First-principles data

[hybrid DFT (HSE06)] sodium copper cobalt fluoride (NaCu2CoF6) (#1): sizes of the largest moments within atomic spheres (Co) = 2.64 μB, sizes of the largest moments within atomic spheres (Cu) = 0.62 μB
[hybrid DFT (HSE06)] Ba2Cu3O6 (Fmmm): sizes of the largest moments within atomic spheres (Cu) = 0.41 μB
[hybrid DFT (HSE06)] V7(PO4)6 (#2): sizes of the largest moments within atomic spheres (V) = 2.27 μB
[hybrid DFT (HSE06)] cesium molybdenum chloride (Cs3Mo2Cl9) (#194): sizes of the largest moments within atomic spheres (Mo) = 1.98 μB
[hybrid DFT (HSE06)] rubidium copper mercury fluoride (Rb4CuHg3F12) (#139): sizes of the largest moments within atomic spheres (Cu) = 0.82 μB
[hybrid DFT (HSE06)] Cs2WBr4F2 (C2/m): sizes of the largest moments within atomic spheres (W) = 0.85 μB
[hybrid DFT (HSE06)] Ni2Mn3Ti(PO4)6 (#1): sizes of the largest moments within atomic spheres (Mn) = 3.30 μB, sizes of the largest moments within atomic spheres (Ni) = 1.76 μB
[hybrid DFT (HSE06)] RbPdI2Br6 (#1): sizes of the largest moments within atomic spheres (Pd) = 0.48 μB, sizes of the largest moments within atomic spheres (Br) = 0.12 μB
[hybrid DFT (HSE06)] calcium niobium fluoride (CaNbF6) (#12): sizes of the largest moments within atomic spheres (Nb) = 0.50 μB
[hybrid DFT (HSE06)] potassium cadmium nickel chloride (KCdNiCl6) (#5): sizes of the largest moments within atomic spheres (Ni) = 1.08 μB
[hybrid DFT (HSE06)] rubidium actinium vanadium sulfide (RbAcVS4) (#11): sizes of the largest moments within atomic spheres (V) = 0.88 μB
[hybrid DFT (HSE06)] BaSr2Y2Cu2PtO10 (#8): sizes of the largest moments within atomic spheres (Cu) = 0.70 μB
[hybrid DFT (HSE06)] CsVP2O7 (#14): sizes of the largest moments within atomic spheres (V) = 1.55 μB
[hybrid DFT (HSE06)] Ra2La2NiW2O12 (R-3m): sizes of the largest moments within atomic spheres (Ni) = 1.72 μB
[hybrid DFT (HSE06)] Sc6SiTe5 (#12): sizes of the largest moments within atomic spheres (Sc) = 0.18 μB
[hybrid DFT (HSE06)] silver thorium iodide (Ag3ThI8) (#166): sizes of the largest moments within atomic spheres (I) = 0.17 μB
[hybrid DFT (HSE06)] strontium manganese tin oxide (Sr4MnSn3O12) (#229): sizes of the largest moments within atomic spheres (Mn) = 2.67 μB
[hybrid DFT (HSE06)] sodium calcium cerium oxide (NaCa2CeO4) (#139): sizes of the largest moments within atomic spheres (Ce) = 0.93 μB
[hybrid DFT (HSE06)] RaSrBiFeO6 (F-43m): sizes of the largest moments within atomic spheres (Fe) = 3.99 μB
[hybrid DFT (HSE06)] Cs2CoBr4Cl2 (#71): sizes of the largest moments within atomic spheres (Co) = 1.95 μB, sizes of the largest moments within atomic spheres (Br) = 0.15 μB
[hybrid DFT (HSE06)] cesium niobium chloride (Cs2NbCl6) (#139): sizes of the largest moments within atomic spheres (Nb) = 0.64 μB
[hybrid DFT (HSE06)] barium iron oxide (Ba2FeO4) (#139): sizes of the largest moments within atomic spheres (Fe) = 3.52 μB
[hybrid DFT (HSE06)] copper cobalt oxide (CuCo5O8) (#166): sizes of the largest moments within atomic spheres (Co) = 2.45 μB, sizes of the largest moments within atomic spheres (Cu) = 1.06 μB, sizes of the largest moments within atomic spheres (O) = 0.10 μB
[hybrid DFT (HSE06)] CrO2 (C2/m): sizes of the largest moments within atomic spheres (Cr) = 1.86 μB, sizes of the largest moments within atomic spheres (O) = 0.11 μB
[hybrid DFT (HSE06)] Sr2CuO2ICl (I4mm): sizes of the largest moments within atomic spheres (Cu) = 0.67 μB
[hybrid DFT (HSE06)] C14H26CoO20S2 (#2): sizes of the largest moments within atomic spheres (Co) = 2.67 μB
[hybrid DFT (HSE06)] barium thulium nickel oxide (BaTm2NiO5) (#71) (remark: 4f moments left out): sizes of the largest moments within atomic spheres (Ni) = 1.62 μB
[hybrid DFT (HSE06)] actinium molybdenum oxide (AcMoO4) (#88): sizes of the largest moments within atomic spheres (Mo) = 0.45 μB
[hybrid DFT (HSE06)] Ba3MnSb2O6 (P-3m1): sizes of the largest moments within atomic spheres (Mn) = 4.21 μB
[hybrid DFT (HSE06)] thallium lead chromium chloride (TlPbCrCl6) (#149): sizes of the largest moments within atomic spheres (Cr) = 2.77 μB
[hybrid DFT (HSE06)] SrRhO3 (Pnma): sizes of the largest moments within atomic spheres (Rh) = 0.53 μB, sizes of the largest moments within atomic spheres (O) = 0.12 μB
[hybrid DFT (HSE06)] silver lead chloride (AgPb5Cl12) (#12): sizes of the largest moments within atomic spheres (Ag) = 0.41 μB, sizes of the largest moments within atomic spheres (Cl) = 0.12 μB